Calculated properties

Si₀.₅Ge₀.₅(100)-(2×1) with one H on each dimer atom, then O added at 0.8 per nm², recoil ejection of SiH from the surface, kick along the outward normal to the group SiH as a whole, which has 1 Si-Si, 1 Si-Ge and 1 Si-O bonds to the surface and whose Si lies 1.38 Å below the highest atom, 1.22 nm² cell at 0 K, one trajectory after a recoil of 11.85 eV by r²SCAN molecular dynamics -> gain in potential energy (at 6.12 fs) 1.33 eV, gain in potential energy (at 12.2 fs) 3.73 eV, gain in potential energy (at 20.71 fs) 5.79 eV, gain in potential energy (at 29.8 fs) 6.57 eV, gain in potential energy (at 42.01 fs) 7.40 eV, gain in potential energy (at 57.04 fs) 8.25 eV
unmodified GaN (101̄0) surface, ordered monolayer of the phosphonic acid C6H6F9O3P (R-PO(OH)2 → RPO3H* + H*, R = 1H,1H,2H,2H-perfluorohexyl, H* on a surface anion), surface density 2.03 molecules per nm², 1 in each cell by rev-vdW-DF2 (remark: protons moved, so the layer isn't quite the equation's product) -> number of gauche bonds in the tails 0 per cell, mean number of bonds to the surface 2 per molecule, mean bond length from the molecule's O to the surface's Ga 1.85 Å
the reaction AlH(CH3)2* → AlH(CH3)* + CH3* on Al/Rh-terminated RhAl(110) precovered with 3.0 PF3 per nm², 1.01 nm² cell by harmonic transition-state theory on r²SCAN+rVV10//rev-vdW-DF2 (remark: the same calculation in rev-vdW-DF2 missed its lab check on clean surfaces' barriers; the layer rearranges into a higher form than its reference, and a lower one may exist) -> log10 of the forward rate constant in s⁻¹ (200 °C) 11.0, log10 of the forward rate constant in s⁻¹ (300 °C) 11.3, log10 of the forward rate constant in s⁻¹ (400 °C) 11.5, log10 of the reaction probability per collision from the gas (300 °C, if the layer doesn't block it) 0.0
SiCl₄* → SiCl₃* + Cl* reaction on PF₃-precovered (3.1 PF₃/nm²) RuSi(110) of CsCl type with Ru/Si termination, slab cell with a surface area of 0.97 nm² by optB88-vdW//rev-vdW-DF2 (remark: the same calculation in rev-vdW-DF2 missed its lab check on clean surfaces' barriers; DFT didn't follow the whole path; the clean surface's value is doubtful) -> energy of the transition state less that on the clean surface, both relative to the gas 0.21 eV
hexagonal La2O3 (P-3m1), C on La's site, net spin 0 μB at charge -1 and 1 μB at charge -2, in a metastable form at charge -1 by HSE06 hybrid DFT (remark: it has rearranged away from the named sites; one charge is never the lowest (negative U); the same atoms are lower as another defect) -> transition level above valence band (-1/-2) 4.40 eV, transition level below conduction band (-1/-2) 0.84 eV
Ir(hfac)(CO)₂* dissociation to Ir(CO)₂* + hfac* on the (100) facet of iridium, hfac: hexafluoroacetylacetonate by optB88-vdW//rev-vdW-DF2 (remark: the same calculation in rev-vdW-DF2 missed its lab check; the barrier may be too low, as DFT didn't follow the whole path; it probably has a faster way to split) -> activation barrier from the adsorbed reactant 0.92 eV, energy of the transition state relative to the gas-phase reactant -2.56 eV
amorphous In-Ga-Zn oxide (In:Ga:Zn = 1:3:2), Ga atom (neighbours O at 1.78, 1.82, 1.87 and 1.95 Å; nearest metal Ga at 2.75 Å; 2.37 Å from the defect) at an O vacancy (charge +2; the missing O was bonded to 1 In and 2 Ga; nearest metals Ga at 2.4 Å, In at 2.5 Å, Ga at 2.5 Å, Zn at 2.9 Å and Zn at 3.3 Å) by LAK on r²SCAN geometries (remark: such values missed their lab check; a learned potential made the glass) -> quadrupole coupling C_Q of ⁷¹Ga 29.2 MHz, field-gradient asymmetry η 0.82
the reaction Al(CH3CH(CH2)CH3)2(iPr-amd)* → Al(CH3CH(CH2)CH3)(iPr-amd)* + CH3CH(CH2)CH3* on Al/Cu-terminated η2-CuAl(001) (axes b < c < a), iPr-amd: N,N'-diisopropylacetamidinate by rev-vdW-DF2 -> Al-C distance in the transition state (breaking bond) 2.25 Å, magnitude of the transition state's imaginary frequency (rigid slab) 81 cm-1, net Bader charge on the adsorbate in the transition state -0.53 e, zero-point correction to the forward barrier 0.00 eV
Sc-doped rutile TiO₂ with 2 Sc replacing Ti and 1 O vacancy per 8 formula units, lowest-energy configuration found, (101) film coherently strained to SnO₂, space group P1, ideal rutile axes by r²SCAN+rVV10 (remark: not checked against measurements; the film keeps a shear from its dopants' order) -> lattice constant a 4.729 Å, lattice constant b 4.750 Å, lattice constant c 3.037 Å
hydrogenated amorphous silicon, with 10% H (modelled as H12Si108), reaction Si-H + CH3OH → Si-OCH3 + H2 of one molecule with one Si-H bond, at one 1.5 Å bond picked as typical, with the attacked Si bonded to H at 1.50, Si at 2.38, Si at 2.39 and Si at 2.41 Å, and the leaving H to 1 Si by r²SCAN on r²SCAN+rVV10 geometries (remark: not checked against measurements; a learned potential made the glass; some cells of the glass have a lower form) -> energy of the molecule beside the bond before it reacts (relative to the free gas and the empty glass) 0.19 eV
an SnS-type monolayer of Ge2SSe (Ge and S above, Ge and Se below), in a form that is relaxed from a start with the two planes slid opposite ways, and the metals close together between the chalcogens, on the polar form's lattice by r2SCAN meta-GGA (remark: not checked against measurements; the gap closes away from the polar form, so it's sensitive to the k-mesh) -> energy relative to the polar form 8.43 meV per 4-atom cell
hydroxylated α-cristobalite SiO₂(101) (single silanols, 4.9 OH/nm²), reaction O-AlBr2* + H2O → O-AlBr(OH)* + HBr (co-reactant's ligand exchange; following O-H* + AlBr3 → O-AlBr2* + HBr; the grafted Al is bonded to one O and one OH of the surface), A_cell = 1.63 nm² by HSE06-D3(BJ)//r²SCAN+rVV10 (remark: not checked against measurements) -> reaction energy (from the separated reactants to the separated products) 0.65 eV, reaction energy (from the separated reactants to the separated products, at the best site found) 0.20 eV
low-density amorphous InGaZnO₄ (5.24 g/cm³), Zn atom (neighbours O at 1.91, 1.95 and 2.13 Å; H at 1.68 Å; nearest metal Zn at 2.85 Å; 1.68 Å from the defect) at an O vacancy holding one H (charge 0; as H on metal; the missing O was bonded to 1 In and 2 Zn; nearest metals Zn at 1.6 Å, Zn at 2.0 Å, In at 2.1 Å, Zn at 3.8 Å and In at 4.0 Å) by HSE06 on r²SCAN geometries (remark: not checked against measurements; a learned potential made the glass; it may ionize in a larger cell; the isotropic part lacks core polarization; this form is never the stable one in HSE06) -> isotropic ⁶⁷Zn hyperfine coupling 83.1 MHz, principal ⁶⁷Zn hyperfine value (smallest in size) 79.2 MHz, principal ⁶⁷Zn hyperfine value (middle in size) 79.9 MHz, principal ⁶⁷Zn hyperfine value (largest in size) 90.3 MHz
ZrSi₂ (Cmcm, #63), Al diffusion via vacancies, on Si's site, paired with a Si vacancy, axes c < a < b by r2SCAN meta-GGA -> Bader charge of Al (at the transition state) 0.73 e, magnetic moment of Al (at the transition state) 0 μB, relaxation volume (at the transition state) 0.6 Å³, shortest Al-Si distance (at the transition state) 2.60 Å, shortest Al-Zr distance (at the transition state) 2.86 Å
OH⁻-induced splitting of MoO₂(OH)-OMoO₂OH (MoO₃ model cluster) at its Mo–O bond under aqueous conditions, with 3 extra water molecules treated explicitly, 1 mol L⁻¹ etchant, via hydrolysis by DLPNO-CCSD(T)/CBS//B3LYP-D4 plus ωB97M-V/SMD solvation (remark: this method missed its lab check; the metal has fewer neighbors than in many solids, so may react far more easily than its film; the metal may hold too few waters; ωB97M-V's barriers on metals are below measured ones; forms with a further bridge, which can be much lower, were left out) -> Gibbs energy barrier at 25 °C (largest rise from the reactants or any minimum reached first) 46.4 kJ/mol, log10 of the Eyring rate per bond in s⁻¹ (25 °C, 1 mol/L of etchant) 4.7
zircon-type ZrSiO₄, Hᵢ-V_O associate, charge 0, spin 1/2, about Cs symmetry, nucleus: Si with 1 H at 1.47 Å and 3 O at 1.61 to 1.62 Å, 3.2 Å from the atom with the most spin by DD-PBE0 on HSE06 geometries (remark: this charge is never the stable one) -> net spin on the atom (in its Voronoi cell) 0.038 electrons